Computed values

rhombohedral SrEuTe2 (R-3m) by r2SCAN+rVV10 -> site moments (Eu) 6.91 μB, site moments (Te) -0.04 μB
Eu3PbN (Pm-3m) by r2SCAN+rVV10 -> site moments (Eu) 6.54 μB, site moments (Pb) -0.15 μB, site moments (N) -0.30 μB
NbFe2Pt8 (C2/m) by r²SCAN -> site moments (Nb) -0.09 μB, site moments (Fe) 3.45 μB
rutile VO2 (P4_2/mnm) by r2SCAN+U -> site moments (V) 0.82 μB, site moments (O) -0.05 μB
rhombohedral Mg2Cr3TiS8 (R-3m) by r²SCAN -> site moments (Cr) 2.83 μB, site moments (Ti) 0.76 μB
monoclinic Li2CdUS4 (P2/m) by r²SCAN -> site moments (U) 1.90 μB
rhombohedral AgCu3Cr8Se16 (R3m) by r²SCAN -> site moments (Ag) -0.08 μB
Al2PuAmO6 (Cm) by r²SCAN -> site moments (Pu) 4.40 μB, site moments (Am) 5.67 μB
orthorhombic Co2Rh3Pd (Cmcm) by r²SCAN -> site moments (Pd) 0.35 μB
orthorhombic Ti2NbSn (Ama2) by r²SCAN -> site moments (Nb) -0.03 μB
monoclinic Ca5PuTe6 (C2/m) by r2SCAN+rVV10 -> site moments (Pu) 5.42 μB
monoclinic NaMn2CrCl8 (P2/m) by r2SCAN+U -> site moments (Mn) 4.46 μB, site moments (Cr) 2.84 μB
monoclinic SrAgNiF6 (P2_1/c) by r2SCAN+U -> site moments (Ag) -0.53 μB, site moments (Ni) 1.66 μB
monoclinic K2CrO3 (C2/c) by r2SCAN+U -> site moments (Cr) 1.57 μB
monoclinic Fe4CoNi (C2/m) by r²SCAN -> site moments (Co) 1.96 μB, site moments (Ni) 0.96 μB
triclinic TlSn2VCl8 (P-1) by r2SCAN+U+rVV10 -> site moments (V) 1.74 μB
rhombohedral CoThF6 (R-3) by r2SCAN+U -> site moments (Co) 2.65 μB
cubic Tl4Mg3MnF12 (Im-3m) by r2SCAN+U -> site moments (Mn) 4.29 μB
tetragonal NiAsO4 (I4_1md) by r2SCAN+U -> site moments (Ni) 1.16 μB
cubic Cr2CoGe (F-43m) by r²SCAN -> site moments (Co) 1.12 μB
rhombohedral FrTcF6 (R-3m) by r²SCAN -> site moments (Tc) 1.10 μB, site moments (F) 0.05 μB
monoclinic Rb2NaCu2Cl6 (C2/m) by r2SCAN+rVV10 -> site moments (Cu) 0.33 μB
orthorhombic NiCoVS4 (Imma) by r²SCAN -> site moments (Ni) -0.34 μB, site moments (Co) 0.56 μB, site moments (V) 1.34 μB
NaTiVCl6 (C2/c) by r2SCAN+U -> site moments (Ti) 0.87 μB, site moments (V) 2.48 μB